Computed values

1. orthorhombic Sc2TiO5 [Cmcm], (001) surface, film 20.0 angstroms in thickness: vdW-DF3-opt1 ionization potential 7.46 eV
2. GeHfO3 [R3m], (11-20) surface, 5.8 Å film: EV93 ionization potential 5.74 eV
3. trigonal RbKCd2As2 [P-3m1], (11-20) surface, film 4.5 angstroms in thickness: DFT-PBEsol ionization potential 2.60 eV
4. orthorhombic IrIn2BiO8 [Cmmm], (010) surface, film 3.5 angstroms in thickness: r2SCAN+rVV10 (remark: not the ground state) ionization potential 5.79 eV
5. cubic RhBiSe [P213], (001) surface, film 6.3 angstroms in thickness: DFT-HSE06 ionization potential 4.63 eV
6. zircon-type HoVO4, (110) surface, film 5.0 angstroms in thickness: DFT-PBEsol ionization potential 6.54 eV
7. trigonal Ga6P5As [P31m], (10-10) surface, film 5.8 angstroms in thickness: DFT-PBEsol ionization potential 5.59 eV
8. monoclinic Sc2S3 [C2/c], (010) surface, film 5.4 angstroms in thickness: r2SCAN+D3(BJ) ionization potential 5.81 eV
9. LiNbO3-type MgSnO3, (11-20) surface, film 5.3 angstroms in thickness: DFT-HSE06 ionization potential 7.42 eV
10. monoclinic SnTeS4 [C2/m], 2D form, 2 layers thick: HSE12 ionization potential 6.33 eV
11. orthorhombic TiMoGe4 [F222], (110) surface, film 8.5 angstroms in thickness: r2SCAN+SOC ionization potential 4.26 eV
12. monoclinic SrTcO3 [C2/m], (100) surface, film 12.2 angstroms in thickness: DFT (LDA) ionization potential 3.48 eV
13. trigonal GaAl2N3 [P31m], (10-10) surface, film 14.1 angstroms in thickness: EV93 ionization potential 5.31 eV
14. tetragonal Na2AgAsS4 [I-4], (100) surface, film 7.0 angstroms in thickness: DFT-HSE06 ionization potential 6.54 eV
15. monoclinic Mn2Ag2AlS6 [C2/m], (010) surface, film 10.1 angstroms in thickness: DFT-HSE06 ionization potential 5.86 eV
16. orthorhombic Al2GeO5 [Cmcm], (001) surface, film 9.4 angstroms in thickness: PBEsol+D3 ionization potential 8.16 eV
17. tetragonal MgLaAgSi2 [I-4m2], (100) surface, film 4.2 angstroms in thickness: DFT-HSE06 ionization potential 3.19 eV
18. MgCdTe2 [R3m], (11-20) surface, 9.2 Å film: DFT-HSE06 ionization potential 6.05 eV
19. monoclinic Bi2InS4I [C2/m], (010) surface, film 3.9 angstroms in thickness: DFT-r2SCAN ionization potential 6.57 eV
20. tetragonal SnPtO4 [I41md], (110) surface, film 11.6 angstroms in thickness: r2SCAN+rVV10 ionization potential 6.97 eV
21. tetragonal Fe2HfF8 [I-42m], (110) surface, film 7.0 angstroms in thickness: SOGGA ionization potential 5.50 eV
22. La4Br5Cl [C2/m], (010) surface, 4.0 Å film: DFT-PBEsol ionization potential 2.54 eV
23. tetragonal BaSr3Sb2O [I4mm], (100) surface, film 5.0 angstroms in thickness: BLYP+D3 ionization potential 1.45 eV
24. monoclinic CuGeSiP3 [Cm], (010) surface, film 7.5 angstroms in thickness: DFT-HSE06 ionization potential 5.58 eV